Crystal  System  Method  Hirshfeld charge on the Si atom [e]  Least positive Hirshfeld charge on one Cl atom [e]  Most positive Hirshfeld charge on one Cl atom [e]  Hirshfeld charge on the hexafluoroacetylacetonato ligand [e]
gaseous SiCl3(hfac)  name: trichloro(hexafluoroacetylacetonato)silane  ωB97X-D3(BJ)  0.41  -0.09  -0.07  -0.17